DFT results

A Zn atom (bonded to 4 O at 1.91 to 1.98 Å) in low-density a-InGaZnO4 (ρ = 5.53 g/cm³) (defect-free, quenched sample 6) was studied in r2SCAN with semicore states (remark: such values missed their lab check; a learned potential made the glass; the sign means little, as η is near 1), where its quadrupole coupling C_Q of ⁶⁷Zn equals 13.0 MHz.